[LDA] Sn3Ge7Si2 in Cm, -2% biaxial strain in the (010) plane: density of states within about 0.4 eV of the Fermi level = 0.120 states/eV per atom
[PBEsol] rhombohedral V3CoGaTe8 in R3m (remark: doubtful: the cell's symmetry or starting geometry may have kept it from a lower structure): density of states within about 0.4 eV of the Fermi level = 0.551 states/eV per atom, spin polarisation near the Fermi level = 17.33 %, largest spin moment on one atom = 1.386 μB
[LDA] tetragonal BeZrIrAl in P-42m: density of states within about 0.4 eV of the Fermi level = 0.366 states/eV per atom
[r²SCAN+SOC] tetragonal La2AsSe in P4/mmm: density of states within about 0.4 eV of the Fermi level = 0.404 states/eV per atom
[LDA] monoclinic Pb5Ge6C in Pm, on the lattice of Sn5Ge6C: density of states within about 0.4 eV of the Fermi level = 0.370 states/eV per atom
[r²SCAN] cubic Be5Fe in F-43m, no spin: density of states within about 0.4 eV of the Fermi level = 0.663 states/eV per atom, energy relative to the ferromagnetic start = 336.7 meV per Fe atom
[r²SCAN] trigonal Ti2Co3Zn in P-3m1: density of states within about 0.4 eV of the Fermi level = 0.763 states/eV per atom
[r²SCAN+rVV10] trigonal Hf2SnV2Te10 in P-3m1: density of states within about 0.4 eV of the Fermi level = 0.492 states/eV per atom, spin polarisation near the Fermi level = 46.11 %, largest spin moment on one atom = 1.781 μB
[AM05] monoclinic ordered Ba0.5Sr0.5Ga in C2: density of states within about 0.4 eV of the Fermi level = 0.760 states/eV per atom
[PBEsol] tetragonal V2O5 (vanadia) in I4/mmm, on the lattice of Nb2O5: density of states within about 0.4 eV of the Fermi level = 0.299 states/eV per atom, largest spin moment on one atom = 0.411 μB
[r²SCAN] IrCr2SbO8 in Cmmm, +1.5% uniaxial strain along [001] (remark: doubtful): density of states within about 0.4 eV of the Fermi level = 0.205 states/eV per atom, spin polarisation near the Fermi level = 83.22 %, largest spin moment on one atom = 2.663 μB, energy relative to the unstrained cell = 2.865 meV/atom, uniaxial stress, positive in tension = 6.030 GPa
[r²SCAN+rVV10] trigonal GeIn4STe6 in P-3m1, -2% biaxial strain in the (0001) plane: density of states within about 0.4 eV of the Fermi level = 0.266 states/eV per atom, energy relative to the unstrained cell = 6.843 meV/atom, mean in-plane stress, positive in tension = -1.835 GPa
[rVV10] orthorhombic Ti3Ni4Ge4 in Immm, +1% biaxial strain in the (001) plane: density of states within about 0.4 eV of the Fermi level = 0.624 states/eV per atom
[LDA] PbSi6C3Ge4 in Imm2: density of states within about 0.4 eV of the Fermi level = 0.201 states/eV per atom
[r²SCAN] orthorhombic ordered Hf0.5Zr0.5Ta3Ge2 in Amm2: density of states within about 0.4 eV of the Fermi level = 0.352 states/eV per atom
[LDA] Ti2TaMo5 in P42/mmc: density of states within about 0.4 eV of the Fermi level = 1.051 states/eV per atom
[r²SCAN] orthorhombic Mg5Ag6Al in Immm: density of states within about 0.4 eV of the Fermi level = 0.253 states/eV per atom, shear modulus (Hill average) = 34.29 GPa, Young's modulus (Hill average) = 89.39 GPa, Poisson's ratio (Hill average) = 0.304, longitudinal speed of sound in a polycrystal = 4.411 km/s, transverse speed of sound in a polycrystal = 2.342 km/s
[TM] 4Hb-TaSe2 in P63/mmc, +2.4% biaxial strain in the (10-10) plane, other dimensions held: density of states within about 0.4 eV of the Fermi level = 0.562 states/eV per atom
[PBEsol] rhombohedral Cr3Mo3Sn2 in R-3, on the lattice of V3Mo3Sn2: density of states within about 0.4 eV of the Fermi level = 0.853 states/eV per atom
[r²SCAN-L] monoclinic Ba2Mg6Si2Ge in Cm: density of states within about 0.4 eV of the Fermi level = 0.374 states/eV per atom
[HSE06] triclinic ordered Pd5Se0.5S3.5 in P1, -1% uniaxial strain along [010]: density of states within about 0.4 eV of the Fermi level = 0.319 states/eV per atom
[r²SCAN+rVV10] monoclinic TiSn3S4Se4 in Pm: density of states within about 0.4 eV of the Fermi level = 0.205 states/eV per atom
[r²SCAN] trigonal ordered Ta0.5Nb0.5S2 in P-3m1, +1% biaxial strain in the (0001) plane: density of states within about 0.4 eV of the Fermi level = 0.665 states/eV per atom
[PBEsol] monoclinic ordered Ru3Al2Si0.5Ge0.5 in C2/m: density of states within about 0.4 eV of the Fermi level = 0.564 states/eV per atom
[MS0] hexagonal VCo3 in P63/mmc: density of states within about 0.4 eV of the Fermi level = 0.614 states/eV per atom
[HSE06+D3(BJ)] Zr3S2Se2Te2 in P3m1, P3m1 order with 17% unlike pairs: density of states within about 0.4 eV of the Fermi level = 0.163 states/eV per atom
[LDA] orthorhombic Sr2Cu2O5 in Pbam: density of states within about 0.4 eV of the Fermi level = 0.634 states/eV per atom
[r²SCAN] rhombohedral MnAgCu2 in R-3m, at 10 GPa: density of states within about 0.4 eV of the Fermi level = 0.318 states/eV per atom, largest spin moment on one atom = 3.997 μB
[PBEsol] InZrN2 in Imma: density of states within about 0.4 eV of the Fermi level = 0.289 states/eV per atom, energy relative to the P4/mmm order = 13.61 meV/atom
[OFR2] trigonal MnCo3Ga2 in P-3m1, at 1.5 GPa: density of states within about 0.4 eV of the Fermi level = 0.625 states/eV per atom, spin polarisation near the Fermi level = 32.71 %, largest spin moment on one atom = 2.969 μB
[PBEsol] NbAuGa in P-6m2, on the lattice of ZrAuGa: density of states within about 0.4 eV of the Fermi level = 0.760 states/eV per atom, shear modulus (Hill average) = 48.90 GPa, Young's modulus (Hill average) = 127.5 GPa, elastic constant C11 = 216.5 GPa, elastic constant C12 = 123.2 GPa, elastic constant C13 = 70.90 GPa
[r²SCAN+rVV10+SOC] orthorhombic Ta3Ti3WIr5 in Cmm2: density of states within about 0.4 eV of the Fermi level = 0.611 states/eV per atom